Simulation summary

r²SCAN predicts that the Y-Cu-Ga compound Y3Cu2Ga3 in Cmcm, orthorhombic has a redness a* less yellowness b* of -8.7.

r2SCAN+U predicts that lithium nickel titanium oxide (Li2NiTiO4) in P2/m, monoclinic has a formation energy of -2.43 eV per atom.

r2SCAN+U gives magnesium vanadium fluoride (Mg2VF6) in P42/mnm, tetragonal a density of 3.46 g/cm³ and an energy above competing phases of 4 meV/atom.

r²SCAN predicts that the (001) surface of ZrSiS in P4/nmm has a work function of 4.78 eV.

HSE predicts that Aurivillius-phase SrBi2Ta2O9 in Cmc21 has a static dielectric constant of 72.3. Experimentally, it has a static permittivity of 200.

optB86b-vdW gives platinum selenide (Pt2Se3) in Pmmn, orthorhombic a volume of 23.5 Å³ per atom.

r²SCAN gives a (321)-oriented surface of scandium nickel silicide (Sc12Ni6Si) in Im-3, cubic a work function of 3.46 eV.

r2SCAN+rVV10 predicts that BaGe7P12 in R-3 has a magnetic moment of 0.00 μB per atom.